{"formula": "the reaction Ti(NH2)I* → Ti(NH)I* + H* on N/Ti-terminated TiN(100)", "xc": "r²SCAN+rVV10//rev-vdW-DF2", "remark": "this method puts whole depositions too far uphill", "reaction energy (each species adsorbed separately) [eV]": 0.48}
{"formula": "*BHI → *BH + *I over Mo(321)", "xc": "r²SCAN+rVV10//rev-vdW-DF2", "remark": "not checked against measurements", "reaction energy (each species adsorbed separately) [eV]": -1.77}
{"formula": "amorphous Al2O3 network", "case": "reaction Al-O + HF → Al-F + H-O of one molecule with one Al-O bond, 3 typical bonds, averaged", "xc": "rev-vdW-DF2 on r²SCAN+rVV10 geometries", "remark": "the same calculation in r2SCAN+rVV10 missed its lab check on reaction energies; a learned potential made the glass; the search is unsure in glasses with a metal; many such bonds gave no path; at some sites the attacked bond doesn't fully break", "reaction energy (from the free gas and the empty glass, negative if favourable) [eV]": 0.12}
{"formula": "amorphous InGaZnO4 network", "case": "reaction Zn-O + H2O → Zn-OH + H-O of one molecule with one Zn-O bond, search over bonds of this kind, lowest result", "xc": "r²SCAN+rVV10", "remark": "this method missed its lab check on reaction energies; a learned potential made the glass; the search is unsure in glasses with a metal; includes a lasting rearrangement of the glass", "reaction energy (from the free gas and the empty glass, negative if favourable) [eV]": -0.66}
{"formula": "surface reaction WCl5(ads) + Zn(ads) → WCl4(ads) + ZnCl(ads) on W(110)", "xc": "r²SCAN+rVV10//rev-vdW-DF2", "remark": "this method puts whole depositions too far uphill", "reaction energy (each species adsorbed separately) [eV]": -0.37}
{"formula": "the reaction CH2CCH2* → CH2CCH* + H* on Ru(10-11)", "xc": "rev-vdW-DF2", "remark": "not checked against measurements", "reaction energy (each species adsorbed separately) [eV]": -0.51}
{"formula": "hydroxylated monoclinic ZrO2(-111), with 2.3 terminal OH, 2.3 bridging OH and 2.3 H2O per nm²", "case": "reaction O-H* + GaMe3 → O-GaMe2* + CH4 (first ligand exchange), 1.33 nm² surface cell", "xc": "RPBE//r²SCAN+rVV10", "remark": "not checked against measurements", "reaction energy (from the separated reactants to the separated products) [eV]": -1.32, "reaction energy (from the separated reactants to the adsorbed products, before desorption) [eV]": -1.17, "desorption energy of the gaseous product [eV]": -0.14}
{"formula": "elementary step NH3* → NH2* + H* on Si-terminated MoSi2(10-11) (hexagonal phase)", "xc": "RPBE//rev-vdW-DF2", "remark": "not checked against measurements", "reaction energy (each species adsorbed separately) [eV]": -0.54}
{"formula": "the reaction cyclo[CCHCH2CH2CHCHCHCH]* → cyclo[CCHCH2CHCHCHCHCH]* + H* on Si-terminated IrSi(011) (axes b < a < c)", "xc": "rev-vdW-DF2", "remark": "not checked against measurements", "reaction energy (each species adsorbed separately) [eV]": 0.12}
{"formula": "O loss from CH3C(CH3)O* to give CH3CCH3* and O* on Si-terminated C49-TiSi2(021) (a axis shortest, b axis longest)", "xc": "optB88-vdW//rev-vdW-DF2", "remark": "not checked against measurements; the surface itself rearranges", "reaction energy (each species adsorbed separately) [eV]": -0.61}
{"formula": "*SiH2OCH3 → *CH3O + *SiH2 on the Si-terminated (10-12) facet of TaSi2", "xc": "optB88-vdW//rev-vdW-DF2", "remark": "not checked against measurements; the surface itself rearranges", "reaction energy (each species adsorbed separately) [eV]": -0.08}
{"formula": "bare Cu(111)", "case": "reaction MoOCl4 → MoOCl3* + Cl* (dissociative adsorption), 0.88 nm² cell", "xc": "rev-vdW-DF2//r²SCAN+rVV10", "remark": "not checked against measurements", "reaction energy (from the separated reactants to the product) [eV]": -2.18, "reaction energy (from the separated reactants to the product, at the best site found) [eV]": -2.32}
{"formula": "clean Co(0001)", "case": "reaction Ru(EtCp)2 → Ru(EtCp)* + EtCp* (Ru(EtCp)2 = bis(ethylcyclopentadienyl)ruthenium) at a full inhibitor layer of (dimethylamino)trimethylsilane (bound by SiMe3(NMe2) → SiC5H14N* + ½ H2; 2.0 per nm²), less one molecule per cell,, 1.47 nm² supercell", "xc": "r²SCAN+rVV10", "remark": "not checked against measurements", "reaction energy (from the separated reactants to the adsorbed products) [eV]": -1.66}
{"formula": "dissociation of adsorbed SiHOC(CH3)(CHC(CH3)(O)) into acac* and SiH* on Ni(111)", "case": "acac: acetylacetonate", "xc": "RPBE//rev-vdW-DF2", "remark": "not checked against measurements", "reaction energy (each species adsorbed separately) [eV]": 0.36}
{"formula": "amorphous HfO2 with 6.7 OH per nm²", "case": "reaction O-H* + MoCl5 → O-MoCl4* + HCl at a full inhibitor layer of (dimethylamino)trimethylsilane (bound by SiMe3(NMe2) + H* → SiC3H9* + C2H7N; 2.5 per nm²), 1.19 nm² cell", "xc": "r²SCAN+rVV10", "remark": "not checked against measurements; a product has no bond to the surface, and might desorb; a surface atom is drawn up, over an unknown barrier; one patch of a glass that a learned potential made; the separated products may be too high", "reaction energy (from the separated reactants to the separated products) [eV]": -0.97}
{"formula": "the reaction Rh(acac)* + O* → Rh(CH3C(O)CHC(CH2)O)* + OH* on Rh(111)", "case": "acac: acetylacetonate", "xc": "optB88-vdW//rev-vdW-DF2", "remark": "this method puts whole depositions too far uphill", "reaction energy (each species adsorbed separately) [eV]": -0.16}
{"formula": "otherwise hydrogen-covered silicon (001)-(2×1) surface with SB steps in the rebonded configuration", "case": "reaction Br* + H* → HBr(g) (recombinative desorption) at the two atoms of the upper terrace's last dimer (Ge-Br and Ge-H), 4.73 nm² surface cell", "xc": "rev-vdW-DF2//r²SCAN+rVV10", "remark": "not checked against measurements", "reaction energy (to the separated products) [eV]": 2.02, "reaction energy (to the adsorbed products, before desorption) [eV]": 1.72, "desorption energy of the gaseous product [eV]": 0.31}
{"formula": "the reaction AlClF* → AlF* + Cl* on Al/Ni-terminated NiAl(110)", "xc": "optB88-vdW//rev-vdW-DF2", "remark": "this method puts whole depositions too far uphill", "reaction energy (each species adsorbed separately) [eV]": 0.63}
{"formula": "the reaction CHOH* → COH* + H* on Ni/Si-terminated NiSi(010) (axes b < a < c)", "xc": "rev-vdW-DF2", "remark": "not checked against measurements", "reaction energy (each species adsorbed separately) [eV]": 0.31}
{"formula": "wurtzite-type ZnO(10-10), clean surface", "case": "etch step *OH + *OH → *O + H2O(g) (H2O forming from OH and a neighbouring OH; once the site has reacted with 2 HCl), 1.34 nm² surface cell", "xc": "rev-vdW-DF2//r²SCAN+rVV10", "remark": "not checked against measurements; the initial surface may have a lower form", "reaction energy (to the separated products) [eV]": 2.14, "reaction energy (to the adsorbed products, before desorption) [eV]": 0.96}
{"formula": "splitting of surface-bound SiClN(C(CH3)(NCH(CH3)2))(CH(CH3)2) into surface-bound SiCl and N,N'-diisopropylacetamidinate fragments on the Si-terminated (111) face of NiSi2", "case": "iPr-amd: N,N'-diisopropylacetamidinate", "xc": "optB88-vdW//rev-vdW-DF2", "remark": "not checked against measurements", "reaction energy (each species adsorbed separately) [eV]": 0.05}
{"formula": "bare Pt(111)", "case": "reaction Hf(MeCp)2Me2 → C14H19Hf* + H* (by C-H scission; Hf(MeCp)2Me2 = dimethylbis(methylcyclopentadienyl)hafnium), 1.07 nm² cell", "xc": "optB88-vdW//r²SCAN+rVV10", "remark": "not checked against measurements; its electronic state is in doubt", "reaction energy (from the separated reactants to the adsorbed products) [eV]": -1.96}
{"formula": "bond scission in CH3NC* to give CH3N* and a carbon adatom on the Al-terminated (110) facet of γ-TiAl", "xc": "RPBE//rev-vdW-DF2", "remark": "not checked against measurements", "reaction energy (each species adsorbed separately) [eV]": -0.50}
{"formula": "*SiH2CH2CHCH2 → *CH2CHCH2 + *SiH2 on the Si-terminated (111) facet of CoSi2", "xc": "optB88-vdW//rev-vdW-DF2", "remark": "not checked against measurements", "reaction energy (each species adsorbed separately) [eV]": -0.01}